Computed values

[LAK on r2SCAN geometries] Fd-3m Ge_(1−x)N_x with x = 1.85% (8.1×10²⁰ substitutional N atoms per cm³), periodic array of neutral dopants, at the undoped r2SCAN lattice, no spin-orbit coupling, conduction band edge taken at L (remark: not checked against measurements; the conduction band edge is ill-defined): shift on doping of the lowest level into which the conduction band edge splits = -0.793 eV, spectral weight of the lowest level into which the conduction band edge splits = 27 %, shift on doping of the second-lowest level into which the conduction band edge splits = 0.203 eV, spectral weight of the second-lowest level into which the conduction band edge splits = 70 %
[LAK on r2SCAN geometries] oxygen-doped GaAs (F-43m) with a dopant concentration of 8.1×10²⁰ atoms/cm³ (3.7% of the arsenic replaced), periodic array of neutral dopants, at the undoped r2SCAN lattice, no spin-orbit coupling (remark: not checked against measurements; the conduction band edge is ill-defined): shift on doping of the lowest level into which the conduction band edge splits = -1.506 eV, spectral weight of the lowest level into which the conduction band edge splits = 25 %, shift on doping of the second-lowest level into which the conduction band edge splits = 0.195 eV, spectral weight of the second-lowest level into which the conduction band edge splits = 68 %
[TASK on r2SCAN geometries] silicon-doped GaAs (F-43m) with a dopant concentration of 8.1×10²⁰ atoms/cm³ (3.7% of the gallium replaced), periodic array of neutral dopants, at the undoped r2SCAN lattice, no spin-orbit coupling (remark: not checked against measurements): shift on doping of the lowest level into which the conduction band edge splits = -0.164 eV, spectral weight of the lowest level into which the conduction band edge splits = 81 %, shift on doping of the second-lowest level into which the conduction band edge splits = 0.273 eV, spectral weight of the second-lowest level into which the conduction band edge splits = 18 %
[TASK on r2SCAN geometries] 3C polytype of SiC (F-43m) in which antimony substitutes for 0.926% of the carbon atoms (4.5×10²⁰ dopants per cm³), periodic array of neutral dopants, at the undoped r2SCAN lattice, no spin-orbit coupling (remark: not checked against measurements): shift on doping of the lowest level into which the conduction band edge splits = -0.210 eV, spectral weight of the lowest level into which the conduction band edge splits = 32 %, shift on doping of the second-lowest level into which the conduction band edge splits = 0.012 eV, spectral weight of the second-lowest level into which the conduction band edge splits = 66 %
[TASK on r2SCAN geometries] Ge (Fd-3m) with P on 1.85% of the Ge sites (8.1×10²⁰ cm⁻³), periodic array of neutral dopants, at the undoped r2SCAN lattice, no spin-orbit coupling, conduction band edge taken at L (remark: not checked against measurements): shift on doping of the lowest level into which the conduction band edge splits = -0.157 eV, spectral weight of the lowest level into which the conduction band edge splits = 88 %, shift on doping of the second-lowest level into which the conduction band edge splits = 0.444 eV, spectral weight of the second-lowest level into which the conduction band edge splits = 10 %
[TASK on r2SCAN geometries] sulfur-doped GaAs (F-43m) with a dopant concentration of 6.9×10²⁰ atoms/cm³ (3.12% of the arsenic replaced), periodic array of neutral dopants, at the undoped r2SCAN lattice, no spin-orbit coupling (remark: not checked against measurements): shift on doping of the lowest level into which the conduction band edge splits = -0.179 eV, spectral weight of the lowest level into which the conduction band edge splits = 82 %, shift on doping of the second-lowest level into which the conduction band edge splits = 0.181 eV, spectral weight of the second-lowest level into which the conduction band edge splits = 16 %
[LAK on r2SCAN+rVV10 geometries] 2H-WSe2 (P63/mmc) with 12.5% of the W atoms replaced by Nb (2.0×10²¹ cm⁻³), bulk layered crystal, periodic array of neutral dopants, at the undoped r2SCAN+rVV10 lattice, no spin-orbit coupling (remark: not checked against measurements): shift on doping of the lowest level into which the conduction band edge splits (minority spin) = 0.086 eV, spectral weight of the lowest level into which the conduction band edge splits (minority spin) = 86 %, shift on doping of the second-lowest level into which the conduction band edge splits (minority spin) = 0.173 eV, spectral weight of the second-lowest level into which the conduction band edge splits (minority spin) = 10 %
[r2SCAN] 3C polytype of SiC (F-43m) in which nitrogen substitutes for 0.926% of the carbon atoms (4.5×10²⁰ dopants per cm³), periodic array of neutral dopants, at the undoped r2SCAN lattice, no spin-orbit coupling (remark: not checked against measurements): shift on doping of the lowest level into which the conduction band edge splits = -0.066 eV, spectral weight of the lowest level into which the conduction band edge splits = 33 %, shift on doping of the second-lowest level into which the conduction band edge splits = -0.007 eV, spectral weight of the second-lowest level into which the conduction band edge splits = 67 %